First-principles data

crystal & space group & system & method & remark & result \\
\hline
MgZnO2 & P3m1, trigonal & uniaxial strain ∥ [0001]: +3% & DFT (LDA) & doubtful & hole eff. mass (directional harmonic avg.) 0.770 m_0 \\
HfSiC2 & R3m, rhombohedral & - & DFT-PBE & doubtful & hole eff. mass (directional harmonic avg.) 1.294 m_0 \\
rock-salt CaSe & Fm-3m & - & revPBE+D3(BJ) & - & hole eff. mass (directional harmonic avg.) 0.396 m_0 \\
PbFI & P4/nmm & - & DFT-PBEsol & - & hole eff. mass (directional harmonic avg.) 0.896 m_0; Voigt–Reuss–Hill shear modulus 12.15 GPa; E_Hill 30.29 GPa; C11 60.17 GPa; C12 21.52 GPa \\